Formula	Symmetry	Method	Result
TaSnBaKO₆	F-43m, cubic	r²SCAN	me* 0.40 m₀
IrRu₇O₁₆(100) surface	Immm, orthorhombic	r²SCAN	γ_surf 1.35 J/m²
BiAgBa₂Te	P6₃/mmc, hexagonal	r2SCAN+rVV10	volume 36.9 Å^3/atom
GaAl7Sb8	P3m1	HSE06	calculated E_gap 1.32 eV